Simulation summary

According to DFT (r2SCAN), monoclinic strontium rhodium arsenide (SrRh₂As₂) (P2₁/c) has a mean density of states in a window of roughly ±0.4 eV centred on EF of 0.398 states/eV per atom.
At the DFT-PBEsol level, tetragonal LiBrF₄ (I4̄) shows an enthalpy of formation of -1.68 eV atom⁻¹.
At the TASK level, the V_O× defect (site 3 of 9) in monoclinic aluminum oxide (Al₂O₃) (Pm) (30 atoms/cell) shows a calculated widest gap in the density of states around EF of 4.793 eV and a calculated energy separation between the highest filled and lowest empty states of 4.793 eV. Experimentally, undoped Al2O3 (sapphire, R-3c) has a band gap of 9.0 eV (300 K).
At the r2SCAN+SOC level, Au substituting for Mo in beta-MoB (Cmcm) (7.14% Au) shows a mean density of states in a window of roughly ±0.4 eV centred on EF of 0.408 states/eV per atom.
According to DFT-PBEsol, the (112̄0) face of rhombohedral magnesium yttrium rhodium antimonide (MgYRh₄Sb₂) (R3̄m) (d_slab = 11.1 Å) has a mean density of states in a window of roughly ±0.2 eV centred on EF of 0.612 states/eV per atom.
At the DFT-PBEsol level, rhombohedral intermetallic RhCoPt₂ (R3̄m) shows an enthalpy of formation of 0.00 eV atom⁻¹.
According to DFT (r2SCAN), the Bᵢ× defect in hexagonal Mg₃BN₃ (P6₃/m) (28-atom cell, μi = μi(pure element)) has a ΔEf of 4.13 eV.
According to r2SCAN+rVV10, the v_V× defect (site 1 of 5) in orthorhombic intermetallic V₁₂MnAl₃ (Pmmm) (32-atom cell, μi = μi(pure element)) has a ΔEf of 3.30 eV.
At the SevenNet-0 (machine-learned potential) level, the (010) face of monoclinic intermetallic Fe₄Pd₃Ni (C2/m) (d_slab = 6.8 Å) shows a γ_surf of 1.91 J/m2.
At the DFT (r2SCAN) level, the Mn_Mo defect in scheelite-type BaMoO₄ (1 out of 4) shows a lattice parameter along the a axis of 5.554 angstrom, a unit-cell edge length c of 12.86 angstrom, an average of the 4 shortest interatomic distances from the doping site of 1.644 angstrom and a ΔV/V (per-atom volumes) of -1.351 %.
According to r2SCAN+SOC, rhombohedral platinum aluminum silicide (Pt₆Al₈Si) (R3̄) has a calculated band gap of 0.00 eV.
According to HISS, the (112̄0) face of hexagonal SrHOCl (P6₃mc) (d_slab = 10.3 Å) has an ionization energy of 7.67 eV.
At the mTASK level, the Ca_Ga defect in β-GaS (P6₃/mmc) (1 out of 16) shows a total spin moment ms of the cell of 1 μB and a largest atomic spin magnetic moment of 0.303 μB.
According to DFT-PBEsol, hexagonal intermetallic LaCuGa (P6̄2m) has an elastic constant C33 of 130.0 GPa, an elastic constant C44 of 50.35 GPa, a Hill-averaged Poisson ratio of 0.307, a longitudinal acoustic velocity (polycrystalline average) of 3.998 km/s, a polycrystalline shear wave velocity of 2.108 km/s and a θD from the mean sound velocity of 258.8 K.
At the DFT (r2SCAN) level, the Br_C defect in rhombohedral Ni₃C (1 out of 8) shows a mean density of states in a window of roughly ±0.4 eV centred on EF of 0.604 states/eV per atom.
According to PET-OMat-S (machine-learned potential), Cr substituting for Cu in stannite Cu2ZnGeSe4 (I-42m) (1 in 8) has a substitution energy of 0.71 eV.
According to WC, tetragonal intermetallic Fe₃Pt₂Pd₃ (P4̄m2) has a mean density of states in a window of roughly ±0.4 eV centred on EF of 0.927 states/eV per atom, a near-EF spin polarization of -40.24 % and a largest atomic spin magnetic moment of 3.034 μB.
According to HSE12, the (112̄0) face of rhombohedral potassium zinc antimonide (K₄ZnSb₂) (R3̄m) (d_slab = 8.9 Å) (remark: doubtful: it includes the strain energy of another functional's geometry) has a γ_surf of 0.27 J/m2.
According to vdW-DF-cx, Au substituting for Al in chalcopyrite CuAlS2 (I-42d) (1 in 8) (remark: doubtful: it includes the strain energy of another functional's geometry) has a substitution energy of 3.89 eV.
At the HSEsol level, the (110) surface of ScAu (Pm-3m) (14.2 Å film) shows a workfunction of 3.78 eV.
At the DFT-PBEsol level, Zr substituting for Nb (4-fold site) in SrNb5O8 (P4/m) (1 in 10) shows a substitution energy of 0.01 eV.
According to DFT (r2SCAN), the (001) face of orthorhombic zirconium niobium nitride (Zr₃NbN₃) (Cmcm) (d_slab = 4.6 Å) has a mean density of states in a window of roughly ±0.2 eV centred on EF of 0.429 states/eV per atom.
According to DFT-PBEsol, the V_Cu× defect in monoclinic cesium copper cadmium selenide (CsCuCdSe₂) (C2/m) (30 atoms/cell) (remark: doubtful) has a total spin moment ms of the cell of 0.496 μB and a largest atomic spin magnetic moment of 0.116 μB.
According to SCAN+rVV10, Hf6PtSe2 (P-62m) (remark: doubtful: it includes the strain energy of another functional's geometry) has an enthalpy of formation of -0.83 eV atom⁻¹.
At the PET-MAD-S 1.6+D3(BJ) (machine-learned potential) level, a two-dimensional crystal of monoclinic Hf₃S₂Se₂Te₂ (C2) (number of layers: 2) shows a cleaving energy of 0.35 J/m2.
At the hybrid DFT (HSE06) level, monoclinic intermetallic TaNb₃Ru₅Co (Cm) shows a mean density of states in a window of roughly ±0.4 eV centred on EF of 0.323 states/eV per atom.
At the hybrid DFT (HSE06) level, Ga substituting for W in WRh3 (P63/mmc) (16.7% Ga) shows a mean density of states in a window of roughly ±0.4 eV centred on EF of 0.506 states/eV per atom.
According to hybrid DFT (HSE06), cubic intermetallic Ti₃Ir (Fm3̄m) has a mean density of states in a window of roughly ±0.4 eV centred on EF of 1.183 states/eV per atom.
According to hybrid DFT (HSE06), a (110) thin film of intermetallic RhPt₂Ni₂Al₅ (thickness: approx. 8 Å, indexing: ordered cell) has a calculated band gap of 0.00 eV.
According to hybrid DFT (HSE06), the Pb_In defect in rhombohedral intermetallic BaCa₂Mg₂In₂ (R3̄m) (1 out of 8) (remark: doubtful: it includes the strain energy of another functional's geometry) has a substitution energy of -0.51 eV.
At the hybrid DFT (HSE06) level, the (112̄0) face of trigonal hafnium zirconium nitride (HfZrN) (P3m1) (d_slab = 11.3 Å) shows a workfunction of 3.03 eV.
At the hybrid DFT (HSE06) level, the (100) face of tetragonal lanthanum copper iridium germanide (LaCuIrGe₂) (I4̄m2) (d_slab = 4.2 Å) shows a workfunction of 3.77 eV.